DFT results

* L12 Ni3Si: RPBE unit-cell edge length a 3.5339 Å; vs observed: a = 3.504 Å (Cu3Au type)